Simulation summary

At the ωB97M-V/SMD//B3LYP-D4 level, aqueous-phase Ge–Si bond scission in the SiGe cluster model GeH2(SiH3)-SiH3 by HF in the presence of acetic acid (extra explicit H2O: 3, etchant: 1 mol/L, preassociated, pathway: direct, no adduct) (remark: this method missed its lab check) shows an electronic complexation energy (reactant complex minus separated reactants) of -28.6 kJ/mol, an electronic energy of the transition state relative to the separated reactants (Ge-F forms, Ge-Si breaks and 4 H transfers) of 124.8 kJ/mol and an E_elec(PC) rel. to isolated reactants of -36.9 kJ/mol. According to DFT-r2SCAN, the Sc vacancy defect on the CrB-type ScSi(001) surface terminated by both Sc and Si atoms (without surface reconstruction) (remark: not checked against measurements; a lower path may exist) has a hop-rate prefactor across [100] (Vineyard, harmonic approximation) of 18 THz and a magnitude of the imaginary phonon frequency at the diffusion saddle point, across [100] of 2.5 THz. According to DFT-HSE06, Nb on Hf's site in monoclinic HfO2 (P21/c) (net spin 1 μB at charge 0 and 2 μB at charge -1) (remark: such values missed their lab check) has a Franck–Condon shift dFC in charge state 0, from the geometry of charge state -1 of 0.92 eV, a Huang–Rhys factor in charge state 0, starting from the geometry of charge state -1 of 16, an effective phonon energy at charge 0, 0/-1 configuration coordinate of 50 meV, a Franck–Condon shift dFC in charge state -1, from the geometry of charge state 0 of 0.90 eV, a Huang–Rhys factor in charge state -1, starting from the geometry of charge state 0 of 16 and an effective phonon energy at charge -1, 0/-1 configuration coordinate of 48 meV. According to PBEsol ΔSCF on r2SCAN+rVV10 geometries, a C atom (bonded to 2 H and 2 C) of gaseous propane (C3H8) (isolated, in vacuum) has a C 1s binding energy (referenced to the vacuum level, calibrated to one measured line) of 290.74 eV and a ΔBE(C 1s) vs. gas-phase CH4 (reference C bonded to 4 H) of -0.10 eV. At the RPBE ΔSCF on r2SCAN+rVV10 geometries level, a C atom (in C6H6N; bonded to N and 2 C) of the adsorbed product of the step aniline → NHPh* + H* (aniline dissociates at a bond to H) on adsorbate-free Ru (0001) facet (coverage 0.99 × 10¹⁴ cm⁻²) (remark: not checked against measurements; the product may have lower forms) shows a core-level C 1s binding-energy shift (relative to C bonded to N and 2 C in gaseous aniline, after adding the adsorbate-free surface's work function) of -0.91 eV. According to transition-state theory on rev-vdW-DF2 with r2SCAN+rVV10's prefactor, a single Mo adatom on monolayer WS2 (remark: the same calculation in r2SCAN+rVV10 missed its lab check on barriers; assumes that the spin changes freely along the path; functionals disagree on its spin) has a k_hop per path along the easiest direction (T = 25 °C) of 870000 s⁻¹, a k_hop per path along the easiest direction (T = 100 °C) of 1.6e+07 s⁻¹, a k_hop per path along the easiest direction (T = 250 °C) of 4.7e+08 s⁻¹ and a k_hop per path along the easiest direction (T = 400 °C) of 3e+09 s⁻¹. According to binary-encounter-Bethe (BEB) theory on Hartree-Fock orbitals with an ωB97M-V threshold, gaseous Se(NH2)(OiPr) (name: amido(isopropoxo)selenium) (remark: not checked against measurements) has a Maxwell-averaged electron ionisation rate coefficient ⟨σv⟩ at Te = 2 eV of 4.8e-16 m³/s, a Maxwell-averaged electron ionisation rate coefficient ⟨σv⟩ at Te = 3 eV of 3.3e-15 m³/s, a Maxwell-averaged electron ionisation rate coefficient ⟨σv⟩ at Te = 5 eV of 2e-14 m³/s and a Maxwell-averaged electron ionisation rate coefficient ⟨σv⟩ at Te = 10 eV of 1e-13 m³/s. At the DFT-r2SCAN level, an O atom (neighbours Ga at 1.84 Å (which has 4 O), Zn at 1.92 Å (4 O), Zn at 1.94 Å (4 O); H at 2.15 Å; 2.15 Å from the defect) at interstitial H (charge 0; as H on metal; nearest metals Zn at 1.7 Å, Ga at 2.0 Å, Zn at 2.3 Å, Ga at 2.5 Å and Ga at 3.4 Å) in amorphous mixed oxide of indium, gallium and zinc in the atomic proportions 1:1:2 (remark: a learned potential made the glass; the structure isn't a minimum in HSE06; this form is never the stable one in HSE06) shows a contact hyperfine parameter for O-17 of -58.0 MHz, a principal ¹⁷O hyperfine coupling constant of smallest magnitude of -22.0 MHz, a principal value of A(¹⁷O) with the second-largest magnitude of -22.0 MHz and a largest-magnitude ¹⁷O A-tensor principal component of -130 MHz. According to transition-state theory on ωB97M-V//r2SCAN+rVV10, the reaction N-H* + BuCCH → N-(BuCCH·H)* (BuCCH = 1-hexyne) on non-crystalline Si3N4 with 4.3 surface NH2 and 4.3 surface NH per square nanometer (lateral cell area 1.16 nm², under 10 Pa of gas) (remark: r2SCAN+rVV10 missed its lab check on sticking probabilities; its edge-sharing tetrahedra may be unusually reactive; one patch of a glass that a learned potential made; the slab has a lower form; with estimated vibrations) has an Arrhenius activation energy of the surface reaction starting from the adsorbed state at 250 °C of 1.93 eV, a log10 of the surface reaction rate constant relative to the adsorbed state, k in s⁻¹, T = 250 °C of -7.1, a log10 of the back-reaction rate constant in s⁻¹ at 250 °C of -15.5 and a log10 of the reactive uptake coefficient at 250 °C of -17.2. According to transition-state theory on optB88-vdW//r2SCAN+rVV10, SiH2I2 adsorbed on methylated amorphous SiO2 (a model of SiOCH), with 2.8 Si-CH3 and 1.4 OH per nm² (1.45 nm² cell, gas at 10 Pa) (remark: not checked against measurements; one patch of a glass that a learned potential made; the slab may have a lower form) has a log10 of the equilibrium fractional coverage by the intact molecule at 250 °C, ignoring reactions of -6.4. At the r2SCAN+rVV10 level, the removal of one surface atom as Ni(g) on initially bare NiAl(110), after adsorbing 17.3 Cl per nm² (0.92 nm² cell) (remark: not checked against measurements; a rebuilt layer, which a real surface needn't reach; an upper bound; r2SCAN+rVV10's magnetism here may be an artefact) shows an energy of removal at the most favourable site found, using surface ligands where any are needed of 4.94 eV. At the DFT-r2SCAN level, ZrO2 with the monoclinic P21/c structure, Tb acceptors on 6.25% of the cation sublattice, O-site vacancies (1.56%) providing charge compensation (σ = 0, single SQS configuration, Zr30Tb2O63) shows a mean static dielectric constant at fixed strain of 19.8, a lowest principal static κ at fixed strain of 16.8, a middle principal static relative permittivity at fixed strain of 20.5 and a largest principal static dielectric constant at fixed strain of 22.2. According to transition-state theory on rev-vdW-DF2//r2SCAN+rVV10, the reaction HfCp(OMe)3 → HfC8H12O3* + H* + H* (in which further bonds part too; HfCp(OMe)3 = (cyclopentadienyl)trimethoxohafnium) on bare (110) face of tungsten (lateral cell area 1.13 nm², under 10 Pa of gas) (remark: this method missed its lab check on sticking probabilities; with estimated vibrations) has an Arrhenius activation energy of the surface reaction starting from the adsorbed state at 250 °C of 0.35 eV, a log10 of the surface reaction rate constant relative to the adsorbed state, k in s⁻¹, T = 250 °C of 8.5 and a log10 of the reactive uptake coefficient at 250 °C of 0.0. At the r2SCAN+rVV10 level, (dimethylamino)silane on clean Rh(111) (coverage 1.01 per nm², reacted: split into SiC2H6N (on Rh) and 3 × H (on Rh), 3 Si-H bonds opened) shows a shortest Si-Rh bond length between adsorbate and surface of 2.27 Å and a shortest H-Rh bond length between adsorbate and surface of 1.77 Å. At the scalar-relativistic r2SCAN level, an isolated pair of neutral B and Zr atoms (lowest electronic state found, the interaction energy over the bare nuclei's repulsion) (remark: not checked against measurements; r2SCAN's free Zr atom has a configuration that isn't the lowest in CCSD(T)) shows a φ(r = 0.7 Å) of 0.0393, a φ(r = 0.8 Å) of 0.0274, a φ(r = 0.9 Å) of 0.0185, a φ(r = 1 Å) of 0.0123, a φ(r = 1.1 Å) of 0.00803 and a φ(r = 1.2 Å) of 0.00498. According to LAK on r2SCAN geometries, a Ga atom (neighbours O at 1.79, 1.81, 1.85 and 1.91 Å; nearest metal Zn at 2.78 Å; 3.56 Å from the defect) at an O vacancy (charge +1; the missing O was bonded to 2 Ga and 2 Zn; nearest metals Ga at 1.7 Å, Zn at 2.4 Å, Zn at 2.7 Å, Ga at 2.9 Å and Zn at 3.3 Å) in amorphous Ga-Zn oxide (Ga:Zn = 1:2) (remark: not checked against measurements; a learned potential made the glass; it may ionize in a larger cell; the isotropic part lacks core polarization; this form is never the stable one in HSE06) has a ⁶⁹Ga isotropic hyperfine coupling constant of 23.3 MHz, a ⁶⁹Ga principal hyperfine coupling (smallest in magnitude) of 21.2 MHz, a gallium-69 principal hyperfine parameter A of intermediate magnitude of 22.0 MHz and a ⁶⁹Ga hyperfine principal value (largest in magnitude) of 26.6 MHz. According to DFT-HSE06, Zn-Si co-doped wurtzite GaN with 8.33% Zn and 8.33% Si on the cation sites (σ = 0, single SQS configuration, Ga40Zn4Si4N48) (remark: not checked against measurements) has an electromechanical coupling coefficient k_t² of 1.3 %. According to harmonic transition-state theory on rev-vdW-DF2, the reaction Ru(chd)(CO)3* → Ru(chd)(CO)2* + CO* on Al-terminated RuAl(100) (chd: 1,3-cyclohexadiene) (remark: this method missed its lab check on barriers; an adsorbed state has a lower form, perhaps behind a barrier; DFT didn't follow the whole path) has a base-10 logarithm of the forward reaction rate constant in s⁻¹ at 200 °C of 8.9, a base-10 logarithm of the forward reaction rate constant in s⁻¹ at 300 °C of 9.5 and a base-10 logarithm of the forward reaction rate constant in s⁻¹ at 400 °C of 9.8. According to DLPNO-CCSD(T)/CBS//B3LYP-D4 plus ωB97M-V/SMD solvation, F⁻-induced Si–O bond scission in the SiO2 model cluster Si(OH)F2-OSiH3 in water (3 extra explicit H2O, [etchant] = 1 M, associative alternative to the lowest pathway found) (remark: this method missed its lab check; rough, as a constrained structure stands in for a saddle) has a maximum Gibbs energy rise from the reactants or any minimum to a later transition state at 25 °C of 88.2 kJ/mol. According to r2SCAN+rVV10, the band of the bend of OH bonded to two Al (the 2nd highest in wavenumber of 3 such; 2 modes per cell) at the reacting site before the step O-H* + HfI4 → O-HfI3* + HI on hydroxyl-covered (0001) face of alpha-Al2O3 with 15.3 bridged OH groups/nm² (cell area 1.4 nm²) (remark: not checked against measurements; less sure, as it couples to atoms that were held) has a per-cell infrared absorption intensity for light polarized normal to the surface of 3.9 km/mol. According to PBEsol (partly with r2SCAN force constants) + T-matrix and Boltzmann transport, Cr on the B site in zinc-blende BN (defect conc. 1E20/cm3, q = +1, 2 unpaired e⁻, excl. free-carrier scattering) (remark: the same calculation in r2SCAN missed its lab check on dopants that give free carriers; the defect's scattering is probably a little low; leaves out scattering by the defect's spin or reorientation; from a small supercell, whose images affect the defect strongly) has a lattice thermal conductivity at 300 K with defect scattering from force-constant changes only of 441 W/m·K. At the DFT-r2SCAN level, an In atom (bonded to 5 O; to 6 O without the defect; 2.51 Å from the defect) at an O vacancy (charge +2; the missing O was bonded to 3 In and 1 Ga; nearest metals Ga at 2.1 Å, In at 2.5 Å, In at 2.5 Å, In at 2.6 Å and Zn at 2.8 Å) in amorphous mixed oxide of indium, gallium and zinc in the atomic proportions 4:1:1 (remark: not checked against measurements; a learned potential made the glass; without the cell's charged background, about 0.2 eV higher per unit of positive charge; with the core hole its sign may differ) shows an initial-state In 1s core-level shift (CLS) from the mean In binding energy in the defect-free film of 0.35 eV and a ΔEB(In 1s, initial state) with respect to the same site in the defect-free cell of 0.47 eV. According to r2SCAN + T-matrix and Boltzmann transport, substitutional Au in diamond-cubic Ge (Fd-3m, cubic) (charge state -1, free-carrier scattering neglected, defect concentration 1 × 10²⁰ cm⁻³) (remark: this method missed its lab check on dopants that give free carriers; rough, as its electronic state depends on the k-points; sensitive to a small gap between the defect's levels) has a mean phonon-defect scattering rate τ⁻¹ at a frequency of 0.5 THz of 0.64 ns⁻¹, a mean phonon-defect scattering rate τ⁻¹ at a frequency of 1 THz of 33 ns⁻¹, a mean phonon-defect scattering rate τ⁻¹ at a frequency of 1.5 THz of 290 ns⁻¹, a mean phonon-defect scattering rate τ⁻¹ at a frequency of 2 THz of 130 ns⁻¹, a mean phonon-defect scattering rate τ⁻¹ at a frequency of 3 THz of 81 ns⁻¹ and a mean phonon-defect scattering rate τ⁻¹ at a frequency of 4 THz of 30 ns⁻¹. At the RPBE level, the Zr vacancy on Al-terminated D023 Al3Zr(112) (bulk-truncated surface, most stable termination) (remark: not checked against measurements) shows an effective formation energy at 300 °C relative to the stoichiometric bulk crystal of 1.23 eV. At the DD-PBE0 level, O_i in a-In-Ga-Zn-O (In:Ga:Zn = 2:3:1) (site that at defect charge 0 hosts a peroxo group, with two O–In bonds of 2.16 and 2.26 Å from one O and two of 2.16 and 2.24 Å from the other) (remark: a learned potential made the glass; not checked against measurements, and a related check on crystals missed; one site in one model) shows a trap depth Ec − Et (0/-2) of 1.82 eV and a trap level Et − Ev (0/-2) of 1.88 eV. At the r2SCAN ΔSCF on r2SCAN+rVV10 geometries level, a surface Al atom (bonded to 3 N, and to F of the adsorbate; 1.9 Å below the adsorbate-free surface's top heavy atom) beside reacted HF (split into F (on Al) and H (on N)) on AlN(0001) with NH3 adsorbed on a quarter of the first-layer Al atoms and NH2 on all the others (coverage 1.00 × 10¹⁴ cm⁻²) (remark: its lab check passed, but had no case like this; the slab has an unscreened polarization field; the slab's own field lowers the top's lines by roughly 0.55 eV against the substrate's; other products may be lower) shows a XPS chemical shift of Al 2p3/2 from the substrate component of 0.03 eV and an initial-state contribution to the substrate-referenced aluminum 2p3/2 binding-energy shift of -0.29 eV. At the DFT-r2SCAN level, an O atom (bonded to 2 Ga and 1 Zn; to 3 Ga and 1 Zn without the defect; 3.81 Å from the defect) at an O vacancy holding two H (charge +2; as one H on metal and a hydroxyl; the missing O was bonded to 1 Ga and 3 Zn; nearest metals Zn at 1.8 Å, Zn at 1.9 Å, Zn at 2.1 Å, Ga at 2.4 Å and In at 3.4 Å) in amorphous In-Ga-Zn oxide (In:Ga:Zn = 1:2:1) (remark: such values missed their lab check; a learned potential made the glass) shows a nuclear quadrupole coupling constant C_Q of ¹⁷O of -3.42 MHz and an electric-field-gradient (EFG) asymmetry η of 0.78. At the r2SCAN+rVV10 level, one calcium atom on an unsupported GaSe monolayer with one selenium vacancy on the upper side (adsorption geometry, approach from the underside) shows a QTAIM charge of Ca of 1.48 e, a site-projected moment of Ca (Hirshfeld scheme) of 0.00 μB, a total magnetisation of 0 μB and a distance of closest approach between Ca and Se atoms of 2.70 Å. According to DFT-HSE06, shandite Sn2Ni3S2 (cell and coordinates from the r²SCAN meta-GGA) has a ballistic conductance per unit area across the (0001) plane of 0.367 ×10¹⁵ S/m², a ballistic conductance per unit area across the (10-10) plane of 0.512 ×10¹⁵ S/m², a ballistic conductance per unit area across the (11-20) plane of 0.509 ×10¹⁵ S/m² and a ballistic conductance per unit area across the (10-11) plane of 0.494 ×10¹⁵ S/m². At the r2SCAN+rVV10 level, a free-standing (01-11) film of 6 cation layers cut from hexagonal (P-3m1) La2O3 (indices based on a 3.9 × 3.9 × 6.1 Å unit cell, 2×1 supercell, coverage of 5 H2O per 55 Å² on each side) (remark: not checked against measurements) shows a bulk-referenced out-of-plane strain between cation planes 1 and 2 (labeled from the surface, two-face average) of 2.5 %, a bulk-referenced out-of-plane strain between cation planes 2 and 3 (labeled from the surface, two-face average) of 1.6 % and a bulk-referenced out-of-plane strain between cation planes 3 and 4 (labeled from the surface, two-face average) of -0.5 %. At the DFT-PBEsol level, Zr segregant at the Ti-terminated Cu(111)/TiN(111) coincidence interface (1 solute per 0.66 nm², 4:3 surface unit cell match, twist angle 30°, TiN strain -2.4% and -2.4%) (remark: the same calculation in r2SCAN missed its lab check; an idealized interface, with no sites tried inside the TiN; the conductor would break within itself first) shows an effect of solute on work of separation, per solute atom, Rice-Wang (positive = cohesion-enhancing, negative = embrittling), TiN-side fracture surface carrying the solute of 0.73 eV. According to HSE06 on r2SCAN+rVV10 geometries, tetragonal (P42/nmc) Hf0.5Zr0.5O2:Be with Be at a cation-site fraction of 3.12% and compensating V_O at an O-site fraction of 1.56% (σ = 0, single SQS configuration, Zr16Hf15BeO63) (remark: the same calculation in r2SCAN+rVV10 missed its lab check) has a ΔE vs. Pca2_1 of 20.5 meV per formula unit.